compound & symmetry & theory & result \\
\hline
ZnTe with Cu impurities at 10^16.9 cm⁻³, grown at 650 °C under conditions corresponding to 0.93 on a scale from anion-poor (0) to anion-rich (1) & - & VASP (PBEsol with hybrid band edges) & base-10 logarithm of the hole concentration per cm³ 16.76; common logarithm of the compensating charge per cubic centimetre 12.41; supersaturation Δμ -0.735 eV \\
orthorhombic CdKLuTe3 & Cmcm & HSE06 & calculated minimum direct energy gap 2.22 eV \\